compound	space group	method	result
KNaHfCl6	P-31c	r2SCAN+rVV10	average QTAIM atomic volume of K 21.6 Å3; average QTAIM atomic volume of Na 9.1 Å3; average QTAIM atomic volume of Hf 11.4 Å3; average QTAIM atomic volume of Cl 35.1 Å3
Zr2OsSi2	P4/mbm	r²SCAN	Bader partial charge averaged over Zr sites 1.51 e; Bader partial charge averaged over Os sites -1.59 e; Bader partial charge averaged over Si sites -0.72 e